vdW-DF-C09 run on LiSr4Nb3O12 (Im-3m) finished: theoretical energy band gap = 2.41 eV